When a surface Ni atom (bonded to 6 Si, and to W of the adsorbate; 1.3 Å below the adsorbate-free surface's top heavy atom) beside intact adsorbed WCl5 on clean (010) face of orthorhombic NiSi (Pnma, shortest axis b) (at a coverage of 0.89/nm²) is calculated with r2SCAN ΔSCF on r2SCAN+rVV10 geometries (remark: its lab check passed, but had no case like this; the thin slab distorts; the surface is metastable, as it has a lower form; at best metastable, as a reacted form is lower), the Ni 2p3/2 core-level shift with respect to the substrate line is -0.40 eV, the initial-state part of BE(Ni 2p3/2) − BE(substrate Ni 2p3/2) is -0.30 eV and the final-state term of ΔE$_B$(Ni 2p3/2) relative to the substrate peak is -0.10 eV.